Compound; Space group; Case; Functional; ΔH_f [eV atom⁻¹]
half-Heusler LiInGe; F-43m; non-spin-polarized; r2SCAN+rVV10; -0.32
Pt7 Sb2 Sn1; I4/mmm; -; r²SCAN; -0.34
TiNb2; C2/m; -; r²SCAN; 0.05
Al3 Si2 Sr3; Cmcm; -; r²SCAN; -0.44
rocksalt scandium bismuthide; -; -; r2SCAN+rVV10; -0.86
As1 O4 Pb1 Rb1; P21/m; -; r²SCAN; -1.62
Hf3 Sn1; Cmcm; -; r2SCAN+rVV10; -0.28
Ge3TeSe2; P-3m1; -; PBEsol; -0.18
Mn3 Pd7; Cmmm; -; r²SCAN; -0.41
Al5O3N3; Pmm2; -; r²SCAN; -2.28
HoGaO3; Pnma; -; r2SCAN+U; -3.13
Ge1 O4 Si1; P3121; -; HSE06; -2.29
strontium zinc tantalate (Sr3ZnTa2O9); P-3m1; -; HSE06; -2.91
Li1 Sc2 Te3; Immm; -; r²SCAN; -1.35
Cu1 In5 S4 Se4; F-43m; -; r²SCAN; -0.67
Bi2 Cl1 O4 Y1; P4/mmm; -; r²SCAN; -2.23